Simulation summary

Task: estimate the r2SCAN result for LiNi3 (space group #44).
Answer: largest atomic moment 0.65 μB, magnetisation 0.46 T, size of the spin polarisation at Fermi level 55 % and lead of parallel spins over the best other order 40 meV per magnetic atom

Task: estimate the r2SCAN+rVV10 result for Mn2CuBe (space group P4/nmm).
Answer: density 6.44 g/cm³, cohesive energy 3.76 eV/atom and states at Fermi level 0.21 per eV per atom